First-principles data

With DFT (PBE), we obtain for HgZnO2 [P3m1] (on the lattice of CdZnO2) an average nearest-neighbor distance of 2.038 Å and a Hg-site bond length averaged over the 4 nearest neighbours of 2.233 Å.
With DFT (PBEsol), we obtain for intermetallic Ti2Mo9Cu [C2/m, monoclinic] (+3.38% shear strain between [100] and [001]) an average nearest-neighbor distance of 2.647 Å, a shortest bond length from Ti to its first coordination sphere of 2.632 Å and a maximum distance from Ti to its first-shell neighbors of 3.204 Å.
With DFT (PBE), we obtain for the indium sulfide In2S3 [R-3c, rhombohedral] (+2% biaxial strain in the (10-10) plane, other dimensions held) an average nearest-neighbor distance of 2.622 Å, a shortest bond length from S to its first coordination sphere of 2.618 Å and a maximum distance from S to its first-shell neighbors of 2.786 Å.
Calculations on the indium gallium sulfide InGaS2 [P-6m2, hexagonal] (+3% uniaxial strain along [0001], other dimensions held) with PBE+D3(BJ) yield an average nearest-neighbor distance of 2.445 Å, a shortest bond length from S to its first coordination sphere of 2.386 Å and a maximum distance from S to its first-shell neighbors of 2.503 Å.
With DFT (PBEsol), we obtain for BaAg2TiSe4 [I222] (+2% biaxial strain in the (001) plane, other dimensions held) an average nearest-neighbor distance of 2.566 Å, a shortest bond length from Se to its first coordination sphere of 2.410 Å and a maximum distance from Se to its first-shell neighbors of 2.540 Å.
Calculations on the manganese nickel carbide Mn3NiC [P4/mmm, tetragonal] (on the lattice of Mn3NiN) with DFT (PBEsol) (remark: doubtful) yield an average nearest-neighbor distance of 2.004 Å and a C-site bond length averaged over the 6 nearest neighbours of 1.853 Å.
Calculations on intermetallic Fe3Co2Ni [P4/mmm, tetragonal] (-3.6% biaxial strain in the (001) plane, other dimensions held) with DFT (PBEsol) yield an average nearest-neighbor distance of 2.371 Å, a shortest bond length from Co to its first coordination sphere of 2.367 Å and a maximum distance from Co to its first-shell neighbors of 2.752 Å.
Calculations on the indium aluminum antimonide InAlSb2 [R3m, rhombohedral] (+4.5% shear strain between [1-100] and [0001]) with DFT (PBE) yield an average nearest-neighbor distance of 2.736 Å, a shortest bond length from Al to its first coordination sphere of 2.693 Å and a maximum distance from Al to its first-shell neighbors of 2.769 Å.
Calculations on HfTi2VO8 [Pm] (+2.4% uniaxial strain along [100], other dimensions held) with DFT (r2SCAN) yield an average nearest-neighbor distance of 1.920 Å, a shortest bond length from O to its first coordination sphere of 1.794 Å and a maximum distance from O to its first-shell neighbors of 2.152 Å.
With DFT (r2SCAN), we obtain for the cobalt nickel silicide CoNi4Si10 [I4/m, tetragonal] (+4.5% shear strain between [001] and [100]) an average nearest-neighbor distance of 2.292 Å, a shortest bond length from Si to its first coordination sphere of 2.280 Å and a maximum distance from Si to its first-shell neighbors of 2.349 Å.
With DFT (PBE), we obtain for SnCSi2O8 [C2] (+3% biaxial strain in the (010) plane, other dimensions held) an average nearest-neighbor distance of 1.568 Å, a shortest bond length from Sn to its first coordination sphere of 1.965 Å and a maximum distance from Sn to its first-shell neighbors of 1.990 Å.
With PBE+D3(BJ), we obtain for Al4N3P [P3m1, trigonal] an average nearest-neighbor distance of 1.990 Å, a cell parameter a of 3.124 Å and an Al-site bond length averaged over the 3 nearest neighbours of 1.990 Å.